First-principles data

When Sc₆PtP₂Se₃ (space group #12) is calculated with DFT-r2SCAN, the mean Bader basin volume (Sc) is 10.9 Å³, the mean Bader basin volume (Pt) is 30.9 Å³, the mean Bader basin volume (P) is 27.6 Å³ and the mean Bader basin volume (Se) is 29.2 Å³.

We ran r2SCAN+rVV10 on CsBiCuTe₃ (space group #11) and found that its mean Bader basin volume (Cs) is 39.6 Å³, its mean Bader basin volume (Bi) is 25.7 Å³, its mean Bader basin volume (Cu) is 15.3 Å³ and its mean Bader basin volume (Te) is 43.9 Å³.

When CsAsO3 (space group P21/c) is calculated with DFT-r2SCAN, the mean Bader basin volume (Cs) is 37.8 Å³, the mean Bader basin volume (As) is 8.3 Å³ and the mean Bader basin volume (O) is 18.7 Å³.

When RbNiUS4 (space group P21/m) is calculated with DFT-r2SCAN, the mean Bader basin volume (Rb) is 27.8 Å³, the mean Bader basin volume (Ni) is 11.8 Å³, the mean Bader basin volume (U) is 18.6 Å³ and the mean Bader basin volume (S) is 27.3 Å³.

We ran DFT-r2SCAN on Cu₄AuZn₄ (space group #139) and found that its mean Bader basin volume (Cu) is 12.3 Å³, its mean Bader basin volume (Au) is 18.8 Å³ and its mean Bader basin volume (Zn) is 12.6 Å³.

When MoFe₃ (space group #225) is calculated with DFT-r2SCAN, the mean Bader basin volume (Mo) is 14.7 Å³ and the mean Bader basin volume (Fe) is 11.9 Å³.

When La₂Ag₄In₅ (space group #71) is calculated with DFT-r2SCAN, the mean Bader basin volume (La) is 24.5 Å³, the mean Bader basin volume (Ag) is 22.2 Å³ and the mean Bader basin volume (In) is 25.2 Å³.

When Ba₂LuO₃Br (space group #129) is calculated with DFT-r2SCAN, the mean Bader basin volume (Ba) is 24.8 Å³, the mean Bader basin volume (Lu) is 12.2 Å³, the mean Bader basin volume (O) is 16.0 Å³ and the mean Bader basin volume (Br) is 35.4 Å³.